Relaxed structures from a DFT study of a neutral P atom on As's site in clean AlAs(001)-c(4×4)β

They can include metastable forms and reference structures, such as a clean host or a free molecule. Learned potentials proposed many of the starting structures, and made any amorphous part.

A slab (Al48As61H12P), relaxed in r2SCAN+rVV10 with the first 28 atoms held:
122
Lattice="11.331 0 0 0 11.331 0 0 0 32.5" pbc="T T F"
H 3.426 0.594 6
H 9.092 0.594 6
H 5.072 2.239 6
H 10.737 2.239 6
H 0.594 3.426 6
H 6.259 3.426 6
H 3.426 6.259 6
H 9.092 6.259 6
H 5.072 7.904 6
H 10.737 7.904 6
H 0.594 9.092 6
H 6.259 9.092 6
As 4.249 1.416 6.994
As 9.915 1.416 6.994
As 1.416 4.249 6.994
As 7.082 4.249 6.994
As 4.249 7.082 6.994
As 9.915 7.082 6.994
As 1.416 9.915 6.994
As 7.082 9.915 6.994
Al 0 0 8.41
Al 5.665 0 8.41
Al 2.833 2.833 8.41
Al 8.498 2.833 8.41
Al 0 5.665 8.41
Al 5.665 5.665 8.41
Al 2.833 8.498 8.41
Al 8.498 8.498 8.41
As 1.429 1.382 9.826
As 7.095 1.381 9.829
As 4.214 4.262 9.831
As 9.88 4.262 9.824
As 1.43 7.047 9.829
As 7.095 7.047 9.823
As 4.214 9.928 9.824
As 9.88 9.928 9.831
Al 5.637 2.803 11.22
Al 11.302 2.805 11.211
Al 5.637 8.47 11.209
Al 11.304 8.469 11.22
Al 2.772 5.606 11.28
Al 8.438 5.605 11.269
Al 2.773 11.27 11.272
Al 8.437 11.272 11.28
As 4.214 1.376 12.643
As 9.882 1.39 12.643
As 9.877 7.044 12.641
As 4.221 7.053 12.64
As 1.355 4.193 12.681
As 7.031 4.199 12.679
As 1.368 9.861 12.682
As 7.022 9.855 12.679
Al 2.791 2.777 14.073
Al 8.468 2.795 14.081
Al 5.622 5.636 14.075
Al 11.271 5.624 14.081
Al 8.457 8.443 14.075
Al 2.809 8.454 14.081
Al 5.611 11.284 14.081
Al 11.288 11.301 14.072
As 1.376 1.371 15.503
As 7.042 1.372 15.474
As 4.204 4.21 15.47
As 9.867 4.212 15.524
As 1.377 7.036 15.474
As 7.043 7.037 15.51
As 4.207 9.872 15.524
As 9.869 9.875 15.47
Al 5.613 2.784 16.878
Al 11.295 2.786 16.932
Al 2.779 5.609 16.885
Al 8.446 5.629 16.947
Al 5.634 8.451 16.941
Al 11.3 8.469 16.877
Al 2.782 11.29 16.939
Al 8.464 11.295 16.884
As 9.878 1.341 18.33
As 4.201 1.407 18.328
As 1.404 4.199 18.334
As 7.012 4.17 18.323
As 4.173 7.014 18.318
As 9.91 7.067 18.318
As 1.338 9.875 18.335
As 7.065 9.908 18.324
Al 8.447 2.756 19.723
Al 5.537 5.539 19.722
Al 11.322 5.632 19.724
Al 2.758 8.445 19.723
Al 8.546 8.544 19.721
Al 5.63 11.324 19.725
Al 2.781 2.779 19.803
Al 11.292 11.293 19.806
As 7.043 7.042 20.902
As 9.941 4.136 21.062
As 4.135 9.942 21.062
As 1.371 1.371 21.217
As 7.037 1.378 21.205
As 1.379 7.036 21.205
As 4.17 4.17 21.302
As 9.906 9.906 21.315
Al 8.462 5.625 22.226
Al 5.625 8.463 22.225
Al 8.543 0.139 22.701
Al 5.523 2.614 22.699
Al 11.282 2.796 22.653
Al 2.614 5.523 22.7
Al 0.14 8.543 22.7
Al 2.795 11.281 22.654
As 7.071 4.375 23.771
As 9.744 6.976 23.777
As 4.375 7.071 23.77
As 6.976 9.744 23.778
As 4.128 1.286 24.222
As 9.924 1.482 24.221
As 1.286 4.128 24.223
As 1.482 9.923 24.222
P 6.144 6.145 25.085
As 7.878 7.878 25.186
As 8.826 3.417 25.286
As 10.679 5.228 25.286
As 3.418 8.825 25.285
As 5.228 10.679 25.285

A slab (Al48As61H12P), relaxed in r2SCAN+rVV10 with the first 28 atoms held:
122
Lattice="11.331 0 0 0 11.331 0 0 0 32.5" pbc="T T F"
H 3.426 0.594 6
H 9.092 0.594 6
H 5.072 2.239 6
H 10.737 2.239 6
H 0.594 3.426 6
H 6.259 3.426 6
H 3.426 6.259 6
H 9.092 6.259 6
H 5.072 7.904 6
H 10.737 7.904 6
H 0.594 9.092 6
H 6.259 9.092 6
As 4.249 1.416 6.994
As 9.915 1.416 6.994
As 1.416 4.249 6.994
As 7.082 4.249 6.994
As 4.249 7.082 6.994
As 9.915 7.082 6.994
As 1.416 9.915 6.994
As 7.082 9.915 6.994
Al 0 0 8.41
Al 5.665 0 8.41
Al 2.833 2.833 8.41
Al 8.498 2.833 8.41
Al 0 5.665 8.41
Al 5.665 5.665 8.41
Al 2.833 8.498 8.41
Al 8.498 8.498 8.41
As 1.429 1.382 9.826
As 7.095 1.381 9.829
As 4.214 4.262 9.831
As 9.88 4.262 9.823
As 1.43 7.047 9.829
As 7.095 7.047 9.824
As 4.214 9.928 9.824
As 9.88 9.928 9.831
Al 5.638 2.802 11.22
Al 11.301 2.805 11.211
Al 5.637 8.47 11.209
Al 11.304 8.469 11.22
Al 2.771 5.606 11.281
Al 8.438 5.605 11.269
Al 2.773 11.27 11.272
Al 8.437 11.272 11.281
As 4.214 1.376 12.643
As 9.882 1.39 12.643
As 9.877 7.043 12.641
As 4.22 7.053 12.64
As 1.354 4.193 12.682
As 7.032 4.198 12.679
As 1.368 9.86 12.682
As 7.022 9.855 12.679
Al 2.791 2.777 14.072
Al 8.468 2.795 14.083
Al 5.622 5.635 14.073
Al 11.271 5.624 14.082
Al 8.457 8.443 14.074
Al 2.808 8.454 14.082
Al 5.61 11.284 14.082
Al 11.288 11.302 14.072
As 1.377 1.37 15.502
As 7.041 1.372 15.475
As 4.204 4.209 15.469
As 9.867 4.212 15.527
As 1.376 7.036 15.476
As 7.042 7.036 15.507
As 4.206 9.872 15.526
As 9.869 9.875 15.469
Al 5.612 2.783 16.879
Al 11.298 2.786 16.933
Al 2.781 5.609 16.884
Al 8.444 5.631 16.948
Al 5.634 8.447 16.939
Al 11.298 8.469 16.878
Al 2.78 11.291 16.94
Al 8.464 11.294 16.883
As 9.88 1.34 18.329
As 4.199 1.407 18.33
As 1.41 4.198 18.335
As 7.009 4.173 18.323
As 4.174 7.012 18.318
As 9.905 7.072 18.319
As 1.339 9.874 18.337
As 7.066 9.903 18.321
Al 8.448 2.758 19.717
Al 5.534 5.538 19.727
Al 11.322 5.634 19.715
Al 2.761 8.444 19.725
Al 8.541 8.545 19.729
Al 5.627 11.315 19.718
Al 2.788 2.783 19.811
Al 11.291 11.292 19.807
As 7.034 7.045 20.91
As 9.943 4.142 21.052
As 4.138 9.938 21.068
As 1.372 1.37 21.214
As 7.037 1.37 21.186
As 1.375 7.035 21.198
As 4.176 4.172 21.32
As 9.905 9.91 21.323
Al 8.464 5.63 22.219
Al 5.618 8.455 22.246
Al 11.278 2.796 22.64
Al 8.536 0.151 22.698
Al 5.542 2.599 22.696
Al 2.596 5.523 22.704
Al 0.145 8.541 22.698
Al 2.796 11.284 22.652
As 7.138 4.311 23.761
As 9.75 6.974 23.774
As 4.332 7.083 23.781
As 6.98 9.75 23.78
As 4.135 1.286 24.219
As 9.888 1.53 24.223
As 1.274 4.116 24.224
As 1.467 9.94 24.218
P 8.842 3.423 25.164
As 6.149 6.113 25.204
As 7.949 7.94 25.207
As 10.607 5.157 25.263
As 3.399 8.844 25.287
As 5.227 10.681 25.288

A slab (Al48As61H12P), relaxed in r2SCAN+rVV10 with the first 28 atoms held:
122
Lattice="11.331 0 0 0 11.331 0 0 0 32.5" pbc="T T F"
H 3.426 0.594 6
H 9.092 0.594 6
H 5.072 2.239 6
H 10.737 2.239 6
H 0.594 3.426 6
H 6.259 3.426 6
H 3.426 6.259 6
H 9.092 6.259 6
H 5.072 7.904 6
H 10.737 7.904 6
H 0.594 9.092 6
H 6.259 9.092 6
As 4.249 1.416 6.994
As 9.915 1.416 6.994
As 1.416 4.249 6.994
As 7.082 4.249 6.994
As 4.249 7.082 6.994
As 9.915 7.082 6.994
As 1.416 9.915 6.994
As 7.082 9.915 6.994
Al 0 0 8.41
Al 5.665 0 8.41
Al 2.833 2.833 8.41
Al 8.498 2.833 8.41
Al 0 5.665 8.41
Al 5.665 5.665 8.41
Al 2.833 8.498 8.41
Al 8.498 8.498 8.41
As 1.429 1.381 9.826
As 7.095 1.381 9.829
As 4.214 4.262 9.831
As 9.88 4.262 9.824
As 1.43 7.047 9.829
As 7.095 7.047 9.824
As 4.214 9.928 9.824
As 9.88 9.928 9.831
Al 5.638 2.803 11.22
Al 11.301 2.805 11.211
Al 5.637 8.47 11.209
Al 11.304 8.469 11.22
Al 2.771 5.606 11.28
Al 8.438 5.605 11.27
Al 2.773 11.27 11.272
Al 8.437 11.272 11.28
As 4.215 1.376 12.643
As 9.882 1.389 12.643
As 9.877 7.043 12.64
As 4.219 7.053 12.64
As 1.354 4.193 12.681
As 7.031 4.198 12.681
As 1.368 9.86 12.682
As 7.022 9.855 12.679
Al 2.791 2.778 14.072
Al 8.468 2.793 14.083
Al 5.621 5.636 14.075
Al 11.27 5.624 14.081
Al 8.457 8.443 14.073
Al 2.808 8.454 14.082
Al 5.611 11.285 14.081
Al 11.287 11.301 14.072
As 1.377 1.371 15.501
As 7.042 1.37 15.477
As 4.202 4.21 15.471
As 9.868 4.211 15.525
As 1.376 7.036 15.475
As 7.041 7.037 15.508
As 4.207 9.872 15.524
As 9.869 9.874 15.469
Al 5.612 2.783 16.878
Al 11.3 2.787 16.933
Al 2.778 5.609 16.887
Al 8.442 5.628 16.944
Al 5.635 8.451 16.94
Al 11.298 8.468 16.877
Al 2.782 11.292 16.938
Al 8.465 11.292 16.886
As 9.883 1.34 18.326
As 4.199 1.407 18.33
As 1.407 4.199 18.341
As 7.009 4.171 18.322
As 4.173 7.016 18.316
As 9.904 7.066 18.315
As 1.34 9.875 18.333
As 7.065 9.905 18.328
Al 8.45 2.754 19.715
Al 5.533 5.54 19.722
Al 11.312 5.632 19.722
Al 2.76 8.447 19.722
Al 8.542 8.535 19.726
Al 5.629 11.325 19.725
Al 2.789 2.783 19.813
Al 11.296 11.294 19.805
As 7.04 7.032 20.912
As 9.933 4.137 21.062
As 4.138 9.941 21.065
As 1.373 1.373 21.219
As 7.039 1.381 21.195
As 1.371 7.038 21.193
As 4.178 4.175 21.315
As 9.907 9.904 21.308
Al 8.43 5.592 22.243
Al 5.617 8.45 22.231
Al 11.271 2.791 22.648
Al 8.538 0.134 22.685
Al 5.59 2.662 22.713
Al 2.592 5.523 22.691
Al 0.146 8.549 22.692
Al 2.813 11.298 22.654
P 7.111 4.355 23.736
As 9.744 6.972 23.755
As 4.327 7.079 23.763
As 6.982 9.734 23.77
As 4.17 1.305 24.21
As 9.9 1.483 24.214
As 1.266 4.128 24.221
As 1.48 9.944 24.214
As 6.158 6.047 25.136
As 8.755 3.43 25.213
As 7.938 7.911 25.189
As 10.644 5.219 25.269
As 3.415 8.846 25.282
As 5.242 10.685 25.279

A slab (Al48As61H12P), relaxed in r2SCAN+rVV10 with the first 28 atoms held:
122
Lattice="11.331 0 0 0 11.331 0 0 0 32.5" pbc="T T F"
H 3.426 0.594 6
H 9.092 0.594 6
H 5.072 2.239 6
H 10.737 2.239 6
H 0.594 3.426 6
H 6.259 3.426 6
H 3.426 6.259 6
H 9.092 6.259 6
H 5.072 7.904 6
H 10.737 7.904 6
H 0.594 9.092 6
H 6.259 9.092 6
As 4.249 1.416 6.994
As 9.915 1.416 6.994
As 1.416 4.249 6.994
As 7.082 4.249 6.994
As 4.249 7.082 6.994
As 9.915 7.082 6.994
As 1.416 9.915 6.994
As 7.082 9.915 6.994
Al 0 0 8.41
Al 5.665 0 8.41
Al 2.833 2.833 8.41
Al 8.498 2.833 8.41
Al 0 5.665 8.41
Al 5.665 5.665 8.41
Al 2.833 8.498 8.41
Al 8.498 8.498 8.41
As 1.429 1.382 9.826
As 7.095 1.381 9.829
As 4.214 4.262 9.831
As 9.88 4.262 9.824
As 1.429 7.047 9.829
As 7.095 7.047 9.823
As 4.214 9.928 9.824
As 9.88 9.928 9.831
Al 5.637 2.802 11.22
Al 11.301 2.805 11.211
Al 5.636 8.47 11.209
Al 11.304 8.469 11.22
Al 2.771 5.605 11.28
Al 8.438 5.605 11.27
Al 2.773 11.27 11.272
Al 8.437 11.272 11.28
As 4.214 1.375 12.643
As 9.882 1.389 12.643
As 9.877 7.043 12.64
As 4.219 7.053 12.64
As 1.354 4.192 12.682
As 7.031 4.198 12.679
As 1.368 9.861 12.682
As 7.022 9.855 12.679
Al 2.79 2.777 14.072
Al 8.467 2.794 14.082
Al 5.621 5.635 14.073
Al 11.27 5.624 14.082
Al 8.456 8.443 14.073
Al 2.808 8.454 14.082
Al 5.611 11.283 14.083
Al 11.288 11.301 14.073
As 1.376 1.371 15.503
As 7.042 1.37 15.476
As 4.203 4.209 15.469
As 9.866 4.212 15.524
As 1.376 7.037 15.475
As 7.042 7.036 15.507
As 4.207 9.871 15.526
As 9.868 9.874 15.469
Al 5.614 2.784 16.878
Al 11.295 2.787 16.933
Al 2.778 5.608 16.883
Al 8.443 5.629 16.947
Al 5.634 8.445 16.941
Al 11.296 8.468 16.877
Al 2.783 11.292 16.939
Al 8.465 11.293 16.886
As 9.878 1.342 18.33
As 4.202 1.41 18.33
As 1.402 4.204 18.335
As 7.011 4.171 18.325
As 4.176 7.005 18.319
As 9.904 7.067 18.318
As 1.34 9.874 18.331
As 7.066 9.901 18.323
Al 8.448 2.758 19.724
Al 5.537 5.533 19.733
Al 11.313 5.633 19.726
Al 2.758 8.439 19.715
Al 8.54 8.536 19.728
Al 5.631 11.32 19.719
Al 2.785 2.79 19.802
Al 11.296 11.295 19.802
As 7.038 7.035 20.919
As 9.938 4.138 21.071
As 4.136 9.933 21.051
As 1.376 1.38 21.208
As 7.038 1.374 21.197
As 1.372 7.04 21.199
As 4.168 4.17 21.323
As 9.909 9.908 21.306
Al 8.448 5.611 22.248
Al 5.62 8.461 22.235
Al 2.807 11.291 22.631
Al 8.549 0.14 22.69
Al 5.515 2.584 22.7
Al 11.288 2.796 22.653
Al 2.602 5.539 22.705
Al 0.142 8.551 22.695
As 7.08 4.317 23.787
As 9.745 6.982 23.776
As 4.318 7.12 23.783
As 6.98 9.761 23.767
P 4.178 1.214 24.077
As 9.945 1.462 24.216
As 1.282 4.137 24.227
As 1.46 9.975 24.207
As 6.122 6.143 25.212
As 7.94 7.957 25.206
As 5.203 10.788 25.222
As 8.846 3.39 25.29
As 10.676 5.231 25.289
As 3.402 8.907 25.279

A slab (Al48As61H12P), relaxed in r2SCAN+rVV10 with the first 28 atoms held:
122
Lattice="11.331 0 0 0 11.331 0 0 0 32.5" pbc="T T F"
H 3.426 0.594 6
H 9.092 0.594 6
H 5.072 2.239 6
H 10.737 2.239 6
H 0.594 3.426 6
H 6.259 3.426 6
H 3.426 6.259 6
H 9.092 6.259 6
H 5.072 7.904 6
H 10.737 7.904 6
H 0.594 9.092 6
H 6.259 9.092 6
As 4.249 1.416 6.994
As 9.915 1.416 6.994
As 1.416 4.249 6.994
As 7.082 4.249 6.994
As 4.249 7.082 6.994
As 9.915 7.082 6.994
As 1.416 9.915 6.994
As 7.082 9.915 6.994
Al 0 0 8.41
Al 5.665 0 8.41
Al 2.833 2.833 8.41
Al 8.498 2.833 8.41
Al 0 5.665 8.41
Al 5.665 5.665 8.41
Al 2.833 8.498 8.41
Al 8.498 8.498 8.41
As 1.429 1.382 9.826
As 7.095 1.381 9.828
As 4.214 4.262 9.83
As 9.88 4.262 9.824
As 1.43 7.047 9.828
As 7.095 7.047 9.825
As 4.214 9.928 9.824
As 9.88 9.928 9.83
Al 5.638 2.803 11.219
Al 11.301 2.805 11.212
Al 5.636 8.47 11.21
Al 11.304 8.469 11.219
Al 2.771 5.606 11.28
Al 8.439 5.605 11.271
Al 2.773 11.27 11.272
Al 8.437 11.272 11.28
As 4.215 1.377 12.643
As 9.881 1.389 12.642
As 9.879 7.043 12.641
As 4.218 7.053 12.641
As 1.355 4.193 12.681
As 7.032 4.196 12.68
As 1.367 9.86 12.681
As 7.021 9.857 12.68
Al 2.792 2.778 14.071
Al 8.467 2.791 14.083
Al 5.622 5.636 14.072
Al 11.274 5.625 14.083
Al 8.457 8.443 14.072
Al 2.805 8.453 14.083
Al 5.611 11.288 14.083
Al 11.287 11.3 14.071
As 1.377 1.371 15.499
As 7.042 1.371 15.484
As 4.205 4.21 15.469
As 9.867 4.211 15.52
As 1.376 7.036 15.484
As 7.042 7.036 15.505
As 4.206 9.873 15.52
As 9.868 9.874 15.469
Al 5.614 2.791 16.883
Al 11.296 2.786 16.928
Al 2.787 5.609 16.89
Al 8.446 5.627 16.941
Al 5.632 8.45 16.934
Al 11.291 8.468 16.883
Al 2.781 11.292 16.935
Al 8.464 11.287 16.89
As 9.878 1.342 18.325
As 4.202 1.407 18.325
As 1.404 4.2 18.33
As 7.012 4.184 18.328
As 4.186 7.015 18.323
As 9.894 7.065 18.322
As 1.34 9.876 18.33
As 7.063 9.891 18.328
Al 8.449 2.761 19.715
Al 5.576 5.577 19.745
Al 11.315 5.631 19.715
Al 2.763 8.447 19.715
Al 8.502 8.5 19.745
Al 5.629 11.317 19.715
Al 2.79 2.788 19.797
Al 11.287 11.289 19.797
P 7.039 7.038 20.906
As 9.925 4.153 21.061
As 4.152 9.926 21.061
As 1.373 1.373 21.2
As 7.039 1.373 21.186
As 1.374 7.038 21.186
As 4.184 4.185 21.294
As 9.893 9.893 21.294
Al 8.421 5.656 22.191
Al 5.657 8.422 22.19
Al 11.28 2.798 22.635
Al 2.797 11.28 22.636
Al 8.548 0.138 22.68
Al 5.53 2.608 22.679
Al 2.608 5.529 22.68
Al 0.139 8.548 22.679
As 7.094 4.338 23.742
As 9.739 6.984 23.742
As 4.338 7.094 23.741
As 6.984 9.739 23.742
As 4.133 1.285 24.202
As 9.945 1.462 24.201
As 1.284 4.133 24.203
As 1.462 9.945 24.202
As 8.844 3.404 25.249
As 6.13 6.131 25.186
As 7.948 7.947 25.188
As 3.404 8.843 25.249
As 5.234 10.674 25.249
As 10.674 5.235 25.25

A slab (Al48As61H12P), relaxed in r2SCAN+rVV10 with the first 28 atoms held:
122
Lattice="11.331 0 0 0 11.331 0 0 0 32.5" pbc="T T F"
H 3.426 0.594 6
H 9.092 0.594 6
H 5.072 2.239 6
H 10.737 2.239 6
H 0.594 3.426 6
H 6.259 3.426 6
H 3.426 6.259 6
H 9.092 6.259 6
H 5.072 7.904 6
H 10.737 7.904 6
H 0.594 9.092 6
H 6.259 9.092 6
As 4.249 1.416 6.994
As 9.915 1.416 6.994
As 1.416 4.249 6.994
As 7.082 4.249 6.994
As 4.249 7.082 6.994
As 9.915 7.082 6.994
As 1.416 9.915 6.994
As 7.082 9.915 6.994
Al 0 0 8.41
Al 5.665 0 8.41
Al 2.833 2.833 8.41
Al 8.498 2.833 8.41
Al 0 5.665 8.41
Al 5.665 5.665 8.41
Al 2.833 8.498 8.41
Al 8.498 8.498 8.41
As 1.429 1.382 9.825
As 7.095 1.381 9.829
As 4.214 4.262 9.832
As 9.88 4.262 9.823
As 1.43 7.047 9.829
As 7.095 7.047 9.823
As 4.214 9.928 9.823
As 9.88 9.928 9.831
Al 5.638 2.802 11.221
Al 11.301 2.805 11.21
Al 5.636 8.47 11.208
Al 11.304 8.469 11.22
Al 2.771 5.606 11.281
Al 8.438 5.605 11.269
Al 2.773 11.27 11.271
Al 8.437 11.272 11.281
As 4.215 1.375 12.643
As 9.882 1.39 12.642
As 9.876 7.043 12.64
As 4.219 7.054 12.641
As 1.353 4.193 12.682
As 7.033 4.198 12.68
As 1.368 9.861 12.682
As 7.021 9.855 12.679
Al 2.792 2.778 14.071
Al 8.47 2.795 14.083
Al 5.621 5.635 14.073
Al 11.268 5.623 14.083
Al 8.456 8.442 14.073
Al 2.809 8.456 14.083
Al 5.61 11.282 14.083
Al 11.288 11.302 14.071
As 1.378 1.372 15.501
As 7.042 1.371 15.473
As 4.204 4.209 15.468
As 9.866 4.212 15.531
As 1.376 7.036 15.473
As 7.041 7.035 15.507
As 4.207 9.871 15.531
As 9.869 9.874 15.466
Al 5.615 2.784 16.875
Al 11.302 2.786 16.935
Al 2.78 5.61 16.883
Al 5.633 8.442 16.943
Al 11.297 8.468 16.874
Al 2.782 11.298 16.942
Al 8.464 11.293 16.881
Al 8.438 5.628 16.95
As 9.877 1.342 18.323
As 4.202 1.418 18.333
As 1.416 4.2 18.338
As 6.999 4.174 18.329
As 4.176 7.001 18.324
As 9.905 7.066 18.314
As 1.34 9.874 18.328
As 7.064 9.903 18.319
Al 8.446 2.758 19.714
Al 11.321 5.632 19.715
Al 2.761 8.444 19.714
Al 8.535 8.533 19.718
Al 5.63 11.322 19.715
Al 2.817 2.814 19.824
Al 5.504 5.506 19.752
Al 11.294 11.296 19.793
As 7.028 7.026 20.901
As 9.94 4.138 21.056
As 4.137 9.941 21.056
As 1.382 1.381 21.19
As 7.029 1.385 21.189
As 1.387 7.028 21.189
P 4.17 4.17 21.281
As 9.904 9.905 21.299
Al 8.459 5.623 22.226
Al 5.624 8.459 22.225
Al 5.491 2.649 22.636
Al 11.289 2.788 22.631
Al 2.649 5.49 22.637
Al 2.787 11.288 22.632
Al 8.541 0.145 22.682
Al 0.146 8.542 22.681
As 4.332 7.087 23.749
As 7.087 4.331 23.751
As 9.755 6.981 23.76
As 6.981 9.755 23.761
As 4.119 1.311 24.181
As 9.951 1.457 24.2
As 1.311 4.119 24.182
As 1.456 9.95 24.2
As 10.702 5.217 25.25
As 6.135 6.136 25.187
As 7.95 7.95 25.193
As 5.217 10.702 25.249
As 8.853 3.394 25.252
As 3.395 8.852 25.251

A slab (Al48As61H12P), relaxed in r2SCAN+rVV10 with the first 28 atoms held:
122
Lattice="11.331 0 0 0 11.331 0 0 0 32.5" pbc="T T F"
H 3.426 0.594 6
H 9.092 0.594 6
H 5.072 2.239 6
H 10.737 2.239 6
H 0.594 3.426 6
H 6.259 3.426 6
H 3.426 6.259 6
H 9.092 6.259 6
H 5.072 7.904 6
H 10.737 7.904 6
H 0.594 9.092 6
H 6.259 9.092 6
As 4.249 1.416 6.994
As 9.915 1.416 6.994
As 1.416 4.249 6.994
As 7.082 4.249 6.994
As 4.249 7.082 6.994
As 9.915 7.082 6.994
As 1.416 9.915 6.994
As 7.082 9.915 6.994
Al 0 0 8.41
Al 5.665 0 8.41
Al 2.833 2.833 8.41
Al 8.498 2.833 8.41
Al 0 5.665 8.41
Al 5.665 5.665 8.41
Al 2.833 8.498 8.41
Al 8.498 8.498 8.41
As 1.43 1.381 9.825
As 7.095 1.381 9.828
As 4.214 4.262 9.83
As 9.88 4.262 9.825
As 1.43 7.047 9.828
As 7.095 7.047 9.823
As 4.214 9.928 9.824
As 9.88 9.928 9.83
Al 5.637 2.803 11.219
Al 11.302 2.804 11.212
Al 5.637 8.469 11.209
Al 11.303 8.469 11.219
Al 2.771 5.605 11.279
Al 8.437 5.606 11.271
Al 2.773 11.27 11.273
Al 8.438 11.272 11.28
As 4.215 1.377 12.643
As 9.883 1.388 12.643
As 9.876 7.045 12.641
As 4.219 7.052 12.64
As 1.356 4.192 12.681
As 7.03 4.198 12.68
As 1.367 9.86 12.682
As 7.023 9.855 12.678
Al 2.794 2.779 14.074
Al 8.469 2.794 14.08
Al 5.619 5.635 14.076
Al 11.271 5.624 14.079
Al 8.458 8.446 14.076
Al 2.808 8.453 14.08
Al 5.611 11.285 14.08
Al 11.286 11.299 14.074
As 1.377 1.37 15.499
As 7.043 1.371 15.473
As 4.203 4.21 15.478
As 9.867 4.212 15.521
As 1.376 7.035 15.474
As 7.041 7.037 15.505
As 4.207 9.871 15.52
As 9.868 9.875 15.478
Al 5.621 2.784 16.881
Al 11.297 2.785 16.928
Al 2.773 5.61 16.891
Al 8.444 5.629 16.942
Al 5.633 8.449 16.936
Al 11.298 8.461 16.881
Al 2.783 11.291 16.934
Al 8.463 11.301 16.891
As 4.204 1.406 18.322
As 9.878 1.353 18.335
As 1.394 4.199 18.34
As 7.022 4.172 18.327
As 4.175 7.014 18.316
As 9.906 7.056 18.321
As 1.34 9.874 18.328
As 7.064 9.902 18.322
Al 8.48 2.791 19.742
Al 5.541 5.539 19.719
Al 11.284 5.599 19.742
Al 2.756 8.443 19.717
Al 8.54 8.535 19.719
Al 5.632 11.323 19.717
Al 2.787 2.783 19.794
Al 11.293 11.293 19.794
As 7.051 7.027 20.913
P 9.924 4.153 21.04
As 4.135 9.942 21.062
As 1.364 1.383 21.196
As 7.049 1.384 21.183
As 1.363 7.028 21.183
As 4.175 4.171 21.3
As 9.906 9.903 21.3
Al 8.491 5.586 22.201
Al 5.624 8.454 22.226
Al 11.241 2.838 22.568
Al 2.783 11.294 22.644
Al 8.545 0.14 22.68
Al 5.534 2.603 22.683
Al 2.606 5.532 22.679
Al 0.144 8.544 22.683
As 7.112 4.318 23.749
As 9.759 6.966 23.748
As 4.328 7.095 23.76
As 6.983 9.749 23.762
As 4.133 1.288 24.208
As 9.961 1.48 24.163
As 1.266 4.117 24.164
As 1.459 9.944 24.209
As 6.143 6.121 25.175
As 7.958 7.934 25.177
As 8.858 3.387 25.263
As 10.69 5.22 25.264
As 3.397 8.849 25.27
As 5.228 10.681 25.271

A slab (Al48As61H12P), relaxed in r2SCAN+rVV10 with the first 28 atoms held:
122
Lattice="11.331 0 0 0 11.331 0 0 0 32.5" pbc="T T F"
H 3.426 0.594 6
H 9.092 0.594 6
H 5.072 2.239 6
H 10.737 2.239 6
H 0.594 3.426 6
H 6.259 3.426 6
H 3.426 6.259 6
H 9.092 6.259 6
H 5.072 7.904 6
H 10.737 7.904 6
H 0.594 9.092 6
H 6.259 9.092 6
As 4.249 1.416 6.994
As 9.915 1.416 6.994
As 1.416 4.249 6.994
As 7.082 4.249 6.994
As 4.249 7.082 6.994
As 9.915 7.082 6.994
As 1.416 9.915 6.994
As 7.082 9.915 6.994
Al 0 0 8.41
Al 5.665 0 8.41
Al 2.833 2.833 8.41
Al 8.498 2.833 8.41
Al 0 5.665 8.41
Al 5.665 5.665 8.41
Al 2.833 8.498 8.41
Al 8.498 8.498 8.41
As 1.429 1.381 9.825
As 7.095 1.381 9.83
As 4.214 4.262 9.831
As 9.88 4.262 9.823
As 1.43 7.047 9.829
As 7.095 7.047 9.823
As 4.214 9.928 9.824
As 9.88 9.928 9.831
Al 5.637 2.803 11.221
Al 11.301 2.804 11.21
Al 5.637 8.47 11.208
Al 11.303 8.469 11.22
Al 2.771 5.605 11.281
Al 8.438 5.605 11.269
Al 2.773 11.27 11.271
Al 8.438 11.271 11.281
As 4.213 1.377 12.643
As 9.884 1.389 12.643
As 9.876 7.043 12.64
As 4.22 7.053 12.64
As 1.354 4.192 12.681
As 7.031 4.2 12.68
As 1.368 9.861 12.682
As 7.022 9.853 12.68
Al 2.789 2.777 14.075
Al 8.468 2.794 14.08
Al 5.622 5.638 14.076
Al 11.27 5.624 14.08
Al 8.456 8.441 14.076
Al 2.809 8.455 14.08
Al 5.611 11.285 14.08
Al 11.29 11.302 14.075
As 1.376 1.371 15.51
As 7.042 1.371 15.472
As 4.203 4.21 15.468
As 9.866 4.211 15.522
As 1.376 7.036 15.471
As 7.042 7.036 15.516
As 4.207 9.873 15.522
As 9.869 9.874 15.468
Al 5.613 2.784 16.875
Al 11.289 2.787 16.936
Al 2.779 5.611 16.881
Al 8.445 5.621 16.949
Al 5.633 8.456 16.943
Al 11.299 8.467 16.874
Al 2.788 11.29 16.943
Al 8.465 11.294 16.882
As 9.867 1.343 18.333
As 4.213 1.405 18.333
As 1.405 4.201 18.33
As 7.011 4.161 18.327
As 4.174 7.015 18.314
As 9.906 7.065 18.313
As 1.339 9.874 18.33
As 7.064 9.914 18.328
Al 5.663 0.02 19.745
Al 8.415 2.726 19.745
Al 5.537 5.537 19.715
Al 11.314 5.628 19.718
Al 2.763 8.449 19.718
Al 8.54 8.54 19.715
Al 2.788 2.784 19.794
Al 11.29 11.293 19.794
As 7.039 7.038 20.904
As 9.929 4.127 21.052
As 4.148 9.951 21.052
As 1.373 1.373 21.198
P 7.039 1.373 21.17
As 1.374 7.038 21.195
As 4.185 4.163 21.298
As 9.892 9.915 21.298
Al 8.463 5.623 22.225
Al 5.615 8.455 22.224
Al 8.5 0.173 22.631
Al 5.577 2.573 22.63
Al 11.279 2.79 22.634
Al 2.798 11.288 22.634
Al 2.609 5.518 22.687
Al 0.137 8.558 22.686
As 7.104 4.318 23.749
As 6.973 9.759 23.749
As 9.756 6.982 23.762
As 4.321 7.095 23.761
As 4.164 1.293 24.175
As 9.914 1.454 24.174
As 1.284 4.119 24.206
As 1.462 9.959 24.205
As 6.133 6.126 25.178
As 7.945 7.952 25.179
As 8.849 3.394 25.261
As 10.684 5.223 25.27
As 3.394 8.854 25.268
As 5.229 10.684 25.262
